DFT results

Within rev-vdW-DF2, Nowotny–Juza lithium zinc arsenide (110) (8.3 Å slab) (remark: doubtful: it includes the strain energy of another functional's geometry) is found to have a surface energy of 0.64 J/m2.

Within vdW-DF2, Y2Fe3Al (10-10) (space group P63/mmc) (4.5 Å slab) (remark: doubtful: it includes the strain energy of another functional's geometry) is found to have a surface energy of 1.00 J/m2.

Within HSEsol, Ba4LaO5 (100) (space group I4) (12.8 Å slab) (remark: doubtful: it includes the strain energy of another functional's geometry) is found to have a surface energy of 0.58 J/m2.

BaTaSe3 (10-10) (space group P63/mmc) (18.4 Å slab) was studied in DFT (PBEsol), where its surface energy equals 0.25 J/m2.

Within HISS, yttrium fluoroselenide (11-20) (space group P63/mmc) (7.9 Å slab) (remark: doubtful: it includes the strain energy of another functional's geometry) is found to have a surface energy of 0.69 J/m2.

Within DFT (r2SCAN), the (010) surface of Na2TiNi2S4 (space group C2/m) (5.2 Å film) is found to have a surface energy of 0.75 J/m2.

The (11-20) surface of CsPbTlCl6 (space group P312) (3.6 Å film) was studied in PET-OMAD-S (machine-learned potential), where its surface energy equals 0.12 J/m2.

Within hybrid DFT (HSE06), the (110) surface of Ni2CuAl3 (space group P4/mmm) (6.1 Å film) (remark: doubtful: it includes the strain energy of another functional's geometry) is found to have a surface energy of 1.54 J/m2.